Zr$_{3}$InN$_{4}$ [Pm-3m] by GGA-PBEsol -> density of states within about 0.2 eV of the Fermi level 0.301 states/eV per atom
TiNbO$_{4}$ [Cmmm] by GGA-PBEsol -> density of states within about 0.2 eV of the Fermi level 0.577 states/eV per atom, energy relative to the I41/a structure -93.12 meV/atom
HfNbN2 [C2/m], on the lattice of HfZrN2 by WC -> density of states within about 0.2 eV of the Fermi level 0.228 states/eV per atom
LiCuAsCl [Pmmn] by r²SCAN+SOC -> density of states within about 0.2 eV of the Fermi level 0.210 states/eV per atom
Cu4PdNiSn2 [Pmm2], -1% biaxial strain in the (001) plane by r²SCAN -> density of states within about 0.2 eV of the Fermi level 0.367 states/eV per atom, energy relative to the unstrained cell 1.820 meV/atom, mean in-plane stress, positive in tension -2.041 GPa
YSc [P-6m2], +1.2% biaxial strain in the (0001) plane by PBEsol+SOC -> density of states within about 0.2 eV of the Fermi level 1.933 states/eV per atom
PbSnP$_{2}$ [P-6m2] by WC (remark: doubtful) -> density of states within about 0.2 eV of the Fermi level 0.198 states/eV per atom
Ti4CrFe2Ni [R3m] by GGA-PBEsol -> density of states within about 0.2 eV of the Fermi level 0.753 states/eV per atom
HfTaSe$_{4}$ [P2/m] by GGA-PBE -> density of states within about 0.2 eV of the Fermi level 0.346 states/eV per atom
VInP2Br2 [P-6m2, #187], uniaxially strained by -3% along [1-100] by PBE+D3(BJ) -> density of states within about 0.2 eV of the Fermi level 0.574 states/eV per atom, energy relative to the unstrained cell 3.454 meV/atom, uniaxial stress, positive in tension -1.570 GPa
CoPt$_{2}$Cu [Pmmm] by GGA-PBEsol -> density of states within about 0.2 eV of the Fermi level 0.923 states/eV per atom, mean Fermi velocity 3.334 10⁵ m/s, spin polarisation near the Fermi level -58.68 %, largest spin moment on one atom 2.045 μB
MoZrN$_{2}$ [P6$_{3}$/mmc], on the lattice of MoRuN2 by LAK (remark: doubtful) -> density of states within about 0.2 eV of the Fermi level 0.316 states/eV per atom
PtPd$_{2}$NiGe$_{4}$ [Pm], -4.5% biaxial strain in the (001) plane, other dimensions held by GGA-PBEsol -> density of states within about 0.2 eV of the Fermi level 0.295 states/eV per atom, energy relative to the unstrained cell 76.92 meV/atom, mean in-plane stress, positive in tension -20.17 GPa
CuAl$_{3}$ [C2/m], +2.4% uniaxial strain along [100] by r²SCAN -> density of states within about 0.2 eV of the Fermi level 0.338 states/eV per atom
LuOs$_{2}$Si$_{2}$ [I4/mmm] by r²SCAN -> density of states within about 0.2 eV of the Fermi level 0.553 states/eV per atom
TaMnRuAl [F-43m] by WC -> density of states within about 0.2 eV of the Fermi level 0.851 states/eV per atom, mean Fermi velocity 2.375 10⁵ m/s, spin polarisation near the Fermi level -66.20 %, largest spin moment on one atom 0.759 μB